crystal; symmetry; method; mean bond length at the C site for 6-fold coordination [Å]
HfZr3CN3; Amm2; GGA-PBE; 2.292